At the PET-MAD level, a PtCdSi(101) slab [P4/nmm] shows a transition-state energy for H₂ dissociation (MLIP energies and geometries) of 0.58 eV and a MLIP energy of adjacent coadsorbed H₂ fragments (MLIP-relaxed structures) of 0.03 eV. At the PET-MAD level, a LaAlSi₂(0001) slab [P-3m1] shows a transition-state energy for H₂ dissociation (MLIP energies and geometries) of 0.67 eV, a MLIP molecular adsorption energy of H₂ (MLIP-relaxed structures) of -0.07 eV and a MLIP energy of adjacent coadsorbed H₂ fragments (MLIP-relaxed structures) of -0.02 eV. At the PET-MAD level, an YNiGe₂(131) slab [Cmcm] shows a transition-state energy for H₂ dissociation (MLIP energies and geometries) of -0.26 eV, a MLIP molecular adsorption energy of H₂ (MLIP-relaxed structures) of -0.56 eV and a MLIP energy of adjacent coadsorbed H₂ fragments (MLIP-relaxed structures) of -0.52 eV. At the PET-MAD level, a Ni₄SiP(120) slab [Pmn2₁] shows a transition-state energy for H₂ dissociation (MLIP energies and geometries) of -0.21 eV, a MLIP molecular adsorption energy of H₂ (MLIP-relaxed structures) of -0.28 eV and a MLIP energy of adjacent coadsorbed H₂ fragments (MLIP-relaxed structures) of -0.68 eV.